- Ir2NiSi6 (space group I4/mmm): PET-OMat-S (machine-learned potential) lowest Γ-point phonon frequency excluding acoustic modes (imaginary reported as negative) 91.18 cm-1